{"compound": "scission of surface-bound Rh(CH2CHCH)(CO)2 into surface-bound Rh(CO)2 and CH2CHCH on Rh(111)", "method": "harmonic transition-state theory on r2SCAN+rVV10//rev-vdW-DF2", "remark": "the same calculation in rev-vdW-DF2 missed its lab check on barriers; DFT didn't follow the whole path; the slab's lower magnetic state isn't used", "log10 k_fwd (s⁻¹) at 200 °C": 6.9, "log10 k_fwd (s⁻¹) at 300 °C": 8.0, "log10 k_fwd (s⁻¹) at 400 °C": 8.8, "log10 of the backward rate constant in site⁻¹ s⁻¹ at 300 °C and unit coverages": 8.1}
{"compound": "O2_ads → 2 O_ads on Ru(0001) (preadsorbed acac, 2.5 nm⁻²)", "system": "1.59 nm² cell, acac: acetylacetonate", "method": "harmonic transition-state theory on optB88-vdW//rev-vdW-DF2", "remark": "the same calculation in rev-vdW-DF2 missed its lab check on clean surfaces' barriers; an adsorbed state may be short-lived; the barrier may be far too high, as the top wasn't joined to the reactant; no saddle, as the path falls straight to the products", "log10 k_fwd (s⁻¹) at 200 °C": 10.4, "log10 k_fwd (s⁻¹) at 300 °C": 10.9, "log10 k_fwd (s⁻¹) at 400 °C": 11.2}